Simulation summary

Task: estimate the rev-vdW-DF2 result for the TS geometry for migration of atomic hydrogen into the CoSi2(111) surface terminated by Si (the most weakly bound atom of an adsorbed layer of 10.1 H atoms/nm² (5 per cell), with the others left on the surface, between its most stable site up to 2.58 Å deep and that 2.58 to 5.16 Å deep).
Answer: maximum host-atom displacement induced by all H atoms in the cell 0.36 Å and energy cost of the host-lattice distortion caused by all H atoms in the cell together 1.18 eV

Task: estimate the LAK on r2SCAN geometries result for a Zn atom (neighbours O at 1.91, 1.93, 1.99 and 2.00 Å; nearest metal Zn at 2.74 Å; 4.83 Å from the defect) at an O vacancy (charge +1; the missing O was bonded to 2 Ga and 1 Zn; nearest metals Ga at 1.6 Å, Ga at 1.9 Å, Zn at 2.1 Å, Zn at 3.8 Å and Ga at 3.8 Å) in amorphous 1:3:2 indium-gallium-zinc oxide (remark: a learned potential made the glass; this form is never the stable one in HSE06).
Answer: spin-up minus spin-down s-electron count in the atomic PAW sphere 0.003 electrons, p-electron spin moment of the atom within its PAW sphere 0.002 electrons and atomic d spin population ρd within the PAW radius 0.001 electrons

Task: estimate the r2SCAN+rVV10 result for a shorted capacitor of wurtzite Al0.67Sc0.33N (0001) on Ti-ended TiN(111) and under Ru(0001) (8 cation planes thick, ordered alloy with zigzag chains of the rarer cation, rock-salt TiN and hcp Ru strained to fit the film, abrupt single-domain model, polarized toward the top interface, planes counted from the interface that the polarization points away from) (remark: not checked against measurements; the bottom electrode is strained by up to 5.6%).
Answer: LDOS at EF (cation plane 1) 0.058 per eV per cation, LDOS at EF (cation plane 2) 0.0071 per eV per cation, LDOS at EF (cation plane 3) 0.00076 per eV per cation, LDOS at EF (cation plane 4) 0.00011 per eV per cation, LDOS at EF (cation plane 5) 0.00025 per eV per cation and LDOS at EF (cation plane 6) 0.0015 per eV per cation

Q: What does HSE give for Ca- and W-codoped o-ZrO2 (Pca2₁), Ca at 6.25% and W at 6.25% of the cation sublattice (no applied stress, random alloy modelled by one Zr28Ca2W2O64 SQS, single-domain, axis convention: 1 the longest axis, 3 parallel to P on the fluorite-referenced branch) (remark: not checked against measurements)?
A: The e33 is -1.73 C/m2, the e31 is -2.91 C/m2, the e32 is -2.07 C/m2, the e15 is -0.41 C/m2 and the e24 is 0.62 C/m2.